DFT results

At the DFT (r2SCAN) level, an O atom (bonded to 1 In and 2 Zn; 2.72 Å from the defect) at interstitial H (charge -1; as H on metal; nearest metals Zn at 1.7 Å, Zn at 1.7 Å, Ga at 2.8 Å, Zn at 3.0 Å and In at 3.1 Å) in a-In–Ga–Zn–O with cation ratio In:Ga:Zn = 5:1:6 (remark: not checked against measurements; a learned potential made the glass; usually not the lowest form at this charge; without the cell's charged background, about 0.2 eV higher per unit of positive charge; with the core hole its sign may differ) shows an initial-state O 1s binding-energy shift (relative to its element's mean in the defect-free film) of -0.26 eV and an initial-state O 1s binding-energy shift (relative to the same atom without the defect) of -0.21 eV.
According to r²SCAN-D4//ωB97X-D3(BJ), the loss of one Al atom from Al(NCO) to give NCO in the gas phase (remark: not checked against measurements) has a bond dissociation energy at 0 K of 5.14 eV.
According to B2GP-PLYP-D3(BJ)//ωB97X-D3(BJ), the gas-phase dissociation BCl2(StBu) → BCl2 + StBu (remark: not checked against measurements) has a bond dissociation energy at 0 K of 4.37 eV.
According to DFT (r2SCAN), an In atom (neighbours O at 2.12, 2.16, 2.22, 2.23, 2.32 and 2.40 Å; nearest metal Zn at 3.01 Å) in amorphous In-Zn oxide (In:Zn = 1:3) (defect-free, quenched sample 1) (remark: not checked against measurements; a learned potential made the glass) has an initial-state In 1s binding-energy shift (relative to its element's mean in the defect-free film) of 0.28 eV.
At the DFT (r2SCAN) level, a freestanding 1.8 nm (112) film of TaAs (space group I4₁md, tetragonal) (16 atomic layers thick, inequivalent surfaces, Ta termination on top) (remark: magnetic here, unlike the bulk, perhaps spuriously; functionals differ widely on its moments) shows a density of states at the Fermi level of 0.201 states/(eV atom).
According to DD-PBE0, one added water molecule (whole or as two hydroxyls) in amorphous Ga-Zn oxide (Ga:Zn = 1:5) (at a site beside a void where it rests at charge 0 as two hydroxyls, with O bonded to Zn at 2.02 Å, Zn at 2.03 Å, Zn at 2.22 Å, and O bonded to Zn at 1.99 Å, Zn at 2.03 Å, Zn at 2.08 Å) (remark: a learned potential made the glass; not checked against measurements, and a related check on crystals missed; one site in one model; includes a lasting rearrangement of the glass) has an energy as two hydroxyls less that as the whole molecule of -0.88 eV.
At the DFT (r2SCAN) level, oxygen-vacancy–fluorine complex near the interface of an amorphous HfO₂ film on amorphous In₃GaZn₂O₈ (at a depth of 6.4 Å in amorphous In₃GaZn₂O₈ from interface 1) (remark: one site in one model; not checked against measurements) shows a binding energy (positive if bound) relative to a free F atom (charge +1 before and after) of 6.05 eV.
According to rev-vdW-DF2, Cl atom transfer from adsorbed SiCl₂ to the Si-terminated NbSi₂(101̄2) surface, leaving SiCl* (remark: not checked against measurements) has a reaction energy (each species adsorbed separately) of -0.88 eV.